First-principles data

Q: What does r2SCAN+rVV10 give for one CO molecule on a freestanding single h-BN layer with a triangular 6B+3N vacancy cluster whose 9 rim atoms are each mono-H-terminated (in its well within the opening)?
A: The pore expansion, average in-plane shift of the nearest N atoms away from the guest is 0.01 angstrom, the pore expansion, average in-plane shift of the nearest H atoms away from the guest is 0.00 angstrom and the pore expansion, average in-plane shift of the nearest B atoms away from the guest is 0.00 angstrom.